Computed values

Within r2SCAN+rVV10 shifted to the HSE06 gap, CsVPS5 in P-1 is found to have an index of refraction at 20° to the a-axis for a wavelength of 589 nm of 2.31, a refractive index at 589 nm in a direction 38° from the b axis of 2.33 and a refractive index at 47° from [001] at a wavelength of 589 nm of 2.46.
MgGaON in Pca2₁ was studied in r2SCAN shifted to the HSE06 gap, where its refractive index n along [100] at λ = 589 nm equals 2.00, its refractive index n along [010] at λ = 589 nm equals 1.97 and its real part of the refractive index for E ∥ c at 589 nm equals 2.03.
Within r2SCAN shifted to the HSE06 gap, FeV₂Se₄ in Cm is found to have a refractive index at 54° from [001] at a wavelength of 589 nm of 3.15, a refractive index n along [010] at λ = 589 nm of 3.35 and an index of refraction at 28° to the a-axis for a wavelength of 589 nm of 3.36.
Within r2SCAN+rVV10 shifted to the HSE06 gap, In3SnBr5 in P212121 is found to have a refractive index n along [100] at λ = 589 nm of 2.81, a refractive index n along [010] at λ = 589 nm of 2.73 and a real part of the refractive index for E ∥ c at 589 nm of 2.85.
YScSe₃ in C2/m was studied in r2SCAN+rVV10 shifted to the HSE06 gap, where its refractive index n along [010] at λ = 589 nm equals 3.02, its index of refraction at 25° to the a-axis for a wavelength of 589 nm equals 3.13 and its refractive index at 45° from [001] at a wavelength of 589 nm equals 3.16.
C₁₄H₁₄N₂Na₂O₅ in Pc was studied in r2SCAN+rVV10 shifted to the HSE06 gap, where its refractive index at 6° from [001] at a wavelength of 589 nm equals 1.66, its refractive index n along [010] at λ = 589 nm equals 1.88 and its n(589 nm) nearly ⊥ bc equals 1.97.
Within r2SCAN+rVV10 shifted to the HSE06 gap, Cm₄O₃Br₄ in Pmm2 is found to have a refractive index n along [100] at λ = 589 nm of 2.83, a refractive index n along [010] at λ = 589 nm of 3.11 and a real part of the refractive index for E ∥ c at 589 nm of 2.59.
Within r2SCAN+rVV10 shifted to the HSE06 gap, RbIn₄Br₅ in I4/m is found to have a refractive index perpendicular to the c axis at 589 nm of 2.49 and a real part of the refractive index for E ∥ c at 589 nm of 2.61.